DFT results

Formula	Space group	System	Theory	Result
Cu2BeGeS4	I-42m, No. 121	-	DFT-HSE06	theoretical E_g^dir 1.62 eV
Zr3GeC	Cmcm, No. 63	-	DFT-r2SCAN	300 K resistivity of 8-nm-wide square nanowires from r2SCAN, corrected for spin-orbit interaction where applicable 26.1 micro-ohm cm; r2SCAN Drude scattering time τ of electrons at room temperature, including any SOC correction 10.8 fs; r2SCAN Ziman electron-phonon resistivity at 77 K, SOC-corrected where applicable 3.93 micro-ohm cm; plasma frequency (r2SCAN, with any SOC correction) 3.83 eV; (1/ρ)(dρ/dT) of the phonon-limited resistivity at room temperature in r2SCAN with any SOC correction 0.388 % per K; resistivity along the most resistive direction divided by that along the least resistive (r²SCAN, any spin-orbit correction included) 2.75
Hg4SeS3	P-43m	(211) surface	DFT-r2SCAN	surface energy σ 0.22 J m⁻²
intermetallic Ti2Pt	I4/mmm, No. 139	(001) surface plane	DFT-r2SCAN	work function Φ 4.48 eV
lithium titanium oxide Li8TiO6	P63cm, No. 185	-	DFT-HSE06	theoretical energy gap 5.96 eV
strontium silver germanide SrAgGe2	Cmcm, No. 63	-	DFT-r2SCAN	formation enthalpy -0.38 eV atom⁻¹
intermetallic Y2Co3	Cmce, No. 64	-	r2SCAN+rVV10	volumetric mass density 6.60 g cm⁻³; E_compound − E_competing phases 10 meV/atom; E_coh 4.84 eV atom⁻¹; electronic density of states at the Fermi level N(E_F) 0.68 per eV per atom
intermetallic PrNdCo4	Pmmm, No. 47	-	DFT-r2SCAN	modulus of elasticity in shear 42 GPa; Young's modulus of elasticity 111 GPa
intermetallic MnIr2	Cm, No. 8	-	r2SCAN+rVV10	maximum local moment m_max 3.66 μB; saturation magnetization 0.00 T; magnitude of the spin polarisation P at the Fermi energy 0.00 %; lowest energy among non-FM spin configurations, referenced to FM -337 meV per magnetic atom
yttrium hafnium nitride Y3Hf2N4	C2/m, No. 12	-	DFT-r2SCAN	formation enthalpy -1.74 eV atom⁻¹
Bi3B5O12	Pnma, No. 62	-	DFT-HSE06	theoretical energy gap 4.78 eV
holmium oxide fluoride	R-3m, No. 166	-	Boltzmann equation in r2SCAN	relative coherence contribution to the lattice thermal conductivity at room temperature (BTE, r2SCAN) 5.00 %; r2SCAN Boltzmann-transport lattice thermal conductivity anisotropy (highest/lowest direction) at room temperature 1.47; smallest principal value of the lattice thermal conductivity tensor at room temperature from the Boltzmann transport equation with r²SCAN 5.12 W m-1 K-1; r2SCAN BTE mode-averaged phonon linewidth normalized by frequency at room temperature 2.90 %; directionally averaged lattice contribution to the thermal conductivity at room temperature (DFT, r2SCAN) 6.71 W m-1 K-1